1. rhombohedral Sb2Te3 in R-3m, Ir on Sb's site: DD-RSH-CAM nearest-neighbor Ir-Te distance (charge state 0) 2.67 Å, Ir dopant offset from the lattice site at q = 0 0.32 Å